With r2SCAN, we obtain for Cl on S's site next to a vacancy of Mo in 2H-MoS2 in P63/mmc (2H polytype, at the measured lattice, charge -3) (remark: such values missed their lab check, which had only other elements) a S 2p binding energy shift relative to defect-free bulk in the initial-state approximation (single atom 2.4 Å from the defect centre) of -2.03 eV, a Mo 3d core-electron binding energy shift ΔCEBE referenced to defect-free bulk (initial-state model, mean of 2 atoms at a distance of 2.5 Å from the defect centre) of -1.10 eV, a S 2p core-electron binding energy shift ΔCEBE referenced to defect-free bulk (initial-state model, mean of 2 atoms at a distance of 2.6 Å from the defect centre) of -2.06 eV, a S 2p binding energy shift relative to defect-free bulk in the initial-state approximation (single atom 3.3 Å from the defect centre) of -1.08 eV, a S 2p binding energy shift relative to defect-free bulk in the initial-state approximation (single atom 3.4 Å from the defect centre) of -1.09 eV and a Mo 3d core-electron binding energy shift ΔCEBE referenced to defect-free bulk (initial-state model, mean of 2 atoms at a distance of 3.5 Å from the defect centre) of -1.37 eV.